formula  space group  case  method  remark  result
product complex of the gas-phase reaction Hf(CH3)2Cp2 + SiH(OSiH3)3 → HfH(CH3)2Cp + Si(OSiH3)3(cyclo[CHCHCHCHCH])  -  singlet; second reactant: a molecular model of a hydride; surface modeled: silica  ωB97X-D3(BJ)  -  Si-C internuclear distance for the bond formed in going from reactants to products 1.87 Å; Mayer bond order (MBO) of the Si–C bond created during the reaction 0.99
tetragonal (P42/nmc) HfO2 with Al on 12.5% of the cation sites and F on 6.25% of the anion sites  -  stress-free, one quasi-random Hf28Al4O60F4 cell  DFT-HSE06  not checked against measurements; the tetragonal cell is distorted, and is tetragonal only on average  theoretical band gap (counting any defect levels) 6.12 eV
amorphous phase of In-Ga-Zn-O with 2:2:1 cation stoichiometry  -  In atom (bonded to 6 O; 3.39 Å from the defect) at interstitial H (charge -1; as H on metal; nearest metals In at 1.9 Å, In at 2.0 Å, Ga at 2.8 Å, Ga at 3.0 Å and In at 3.3 Å)  DFT-r2SCAN  such values missed their lab check, which had only other elements; a learned potential made the glass; usually not the lowest form at this charge; the sign means little, as η is near 1  quadrupole coupling constant C_Q of ¹¹⁵In 165 MHz; asymmetry parameter of the nuclear quadrupole interaction 0.90
indium gallium oxide (amorphous, 3 In per 1 Ga)  -  O atom (bonded to 2 In and 1 Ga; to 3 In without the defect; 2.27 Å from the defect) at an O vacancy (charge +2; the missing O was bonded to 1 In and 2 Ga; nearest metals Ga at 2.0 Å, Ga at 2.1 Å, In at 2.2 Å, Ga at 3.2 Å and In at 3.2 Å)  HSE06 on r²SCAN geometries  such values missed their lab check; a learned potential made the glass  ¹⁷O quadrupolar coupling constant C_Q 6.03 MHz
F-substituted a-Al$_{2}$O$_{3}$ (initially bare, 9.9 O nm⁻² replaced, 2 F for each)  -  1.11 nm^2 surface supercell  r²SCAN+rVV10  a rebuilt layer, which a real surface needn't reach; one patch of a glass that a learned potential made; the slab may be too thin  mean Bader charge of lifted surface Al bonded to 4 F from the added atoms, before modification 2.58 e; Bader charge after modification (mean), lifted surface Al bonded to 4 added F 2.63 e; mean d(Al–O) of intact back bonds before modification (lifted surface Al bearing 4 added F) 1.760 Å; ⟨d(Al–O)⟩ after modification (unbroken back bonds, lifted surface Al bound to 4 added F) 1.802 Å
amorphous InGaZnO$_{4}$ cooled from the melt at 3 K/ps  -  O atom (bonded to 1 In, 1 Ga and 1 Zn; 3.11 Å from the defect) at interstitial H (charge +1; as a hydroxyl; nearest metals Zn at 2.4 Å, In at 2.6 Å, In at 2.7 Å, Zn at 2.9 Å and Zn at 3.0 Å)  HSE06 on r²SCAN geometries  such values missed their lab check; a learned potential made the glass  ¹⁷O quadrupolar coupling constant C_Q 4.32 MHz
beta-silicon nitride  P6$_{3}$/m, No. 176  vacancy on the nitrogen sublattice (V$_{\mathrm{N}}$), N site surrounded by 3 Si atoms averaging 1.73 Å away, m$_{tot}$(q = +1) = 0 μB, m$_{tot}$(q = 0) = 1 μB  r²SCAN + one-dimensional multiphonon theory with HSE06 coupling  the carrier changes its orbital on the way; depends on where the coupling is taken; such values missed their lab check badly, and real capture can be far faster  σ$_{p}$(T = 300 K) for direct multiphonon capture of a hole at a defect of charge 0 5.3e-21 cm²
AlAs (aluminum arsenide)  -  oxygen substituting for arsenic (O$_{\mathrm{As}}$), q = +1, O relaxed off-site, no electron–phonon scattering, defect density 1e20 cm⁻³  HSE06 (partly with r²SCAN force constants) + T-matrix and Boltzmann transport  the same calculation in r2SCAN missed its lab check on dopants that give free carriers; the defect's scattering is probably a little low  lattice thermal conductivity κ$_{L}$ at 300 K for a boundary mean free path of 20 nm 6.26 W/(m·K); lattice thermal conductivity κ$_{L}$ at 300 K for a boundary mean free path of 100 nm 12.0 W/(m·K); lattice thermal conductivity κ$_{L}$ at 300 K for a boundary mean free path of 1000 nm 21.0 W/(m·K)